DFT results

[r2SCAN] TaVMo6 (space group P4/mmm), Nb substituting for Ta, 1 in 4: substitution energy = 0.13 eV
[r2SCAN] BaIrO5 (space group P-1), (001) surface, 13.2 Å film: surface energy = 0.43 J/m²
[r2SCAN] AlCa2Si (space group Amm2, #38): energy of formation = -0.47 eV per atom
[rVV10] Mo2Te8TiW (space group P1, #1), neutral antisite Ti on the Mo sublattice (Ti_{Mo}) (site 1 of 2), 24-atom cell, from the pure elements (remark: doubtful: it relaxed to a cell whose proportions differ from the given one's by over 8%): defect formation energy = -0.63 eV
[PBEsol] Al5Mg7Sr (space group Cm, #8), neutral antisite Mg on the Al sublattice (Mg_{Al}) (12-fold site), 26-atom cell, from the pure elements: defect formation energy = 0.02 eV
[HSE06] KScTe2 (space group Cmcm, #63): calculated band gap = 1.62 eV
[r2SCAN] Tl2ZnSnSe4 (space group I-42m), Cd substituting for Zn, 1 in 4: calculated widest gap near the Fermi level = 0.928 eV, calculated gap between filled and empty levels = 0.928 eV
[r2SCAN] ordered ZrZnGa0.5Al0.5 (space group P-6m2, #187): lattice constant a = 4.293 Å, lattice constant c = 6.481 Å, density = 6.581 g/cm³, mean distance to the nearest neighbour = 2.639 Å, shortest distance between two atoms = 2.478 Å
[MS1] ordered K0.5Rb1.5CdCl2Br2 (space group Amm2, #38): mean electron mass = 0.49 electron masses
[HSE03] F8NiY2(1 1 0) surface (space group C2/m, #12), 16.5 Å film: largest spin moment on one atom = 1.792 μB
[r2SCAN+D3(BJ)-ATM] AlMo(1 1 0) surface (space group Fd-3m, #227), 4.4 Å film: surface energy = 2.47 J/m²
[LDA] AgBa2 (space group P31m, #157), neutral vacancy on the Ba sublattice (V_{Ba}) (4-fold site), 27-atom cell, Ba-rich (remark: doubtful: it includes the strain energy of another functional's geometry): defect formation energy = 1.57 eV
[HISS] CoFe3Pt4(1 1 0) surface (space group P4/mmm, #123), 5.7 Å film (remark: doubtful: the cells may be in different spin or electronic states, so their differences needn't come from the stated change): density of states within about 0.2 eV of the Fermi level = 0.307 states/eV per atom, spin polarisation near the Fermi level = -26.68 %, largest spin moment on one atom = 3.728 μB
[r2SCAN] AuSn2Zr6 (space group P31m, #157), neutral antisite Sn on the Zr sublattice (Sn_{Zr}) (4-fold site), 27-atom cell, from the pure elements: defect formation energy = 0.26 eV
[MS-PBEl] AsBaNb (space group P4/nmm, #129), neutral antisite As on the Nb sublattice (As_{Nb}), 24-atom cell: density of states within about 0.4 eV of the Fermi level = 0.499 states/eV per atom
[HSE06+D3] BiSb5SeTe8 (space group Cm, #8), sheet, 2 layers (remark: doubtful): ionization potential = 4.96 eV
[r2SCAN] Ba4O10Ti3 (space group Fmm2, #42), substitutional H on the O site (H_{O}) (site 2 of 4), 1 in 20: substitution energy = 4.49 eV
[PBEsol] CaRh3Sn2 (space group P6mm, #183), substitutional Sr on the Ca site (Sr_{Ca}), 1 in 6: substitution energy = 0.06 eV
[r2SCAN+SOC] CrTa3W4 (space group P4/mmm, #123): density of states within about 0.4 eV of the Fermi level = 0.561 states/eV per atom
[r2SCAN+rVV10] CoRh3Te4Br4 (space group R3m): elastic constant C44 = 8.50 GPa, energy of mixing from CoTeBr and RhTeBr in the R3m structure = 4.380 meV/atom, Poisson's ratio (Hill average) = 0.280
[r2SCAN] B2GaV5 (space group I4/mcm, #140): density of states within about 0.4 eV of the Fermi level = 0.570 states/eV per atom
[r2SCAN+SOC] TaRh (space group P2/m), (001) surface, 18.1 Å film: work function = 4.50 eV
[SevenNet-0 (machine-learned potential)] FePt4Ni3 (space group I4/mmm), neutral Pt-on-Fe antisite, 32-atom cell, from the pure elements: defect formation energy = 0.53 eV
[r2SCAN+rVV10] CoNi3Rh12 (space group P4/mmm, #123): density of states within about 0.4 eV of the Fermi level = 1.075 states/eV per atom, spin polarisation near the Fermi level = -21.55 %, largest spin moment on one atom = 2.214 μB